Computed values

| crystal | symmetry | case | theory | work function [eV] |
|---|---|---|---|---|
| Zr4CuGa | P4/mcc | (101) surface, 8.1 Å film | HSEsol | 3.53 |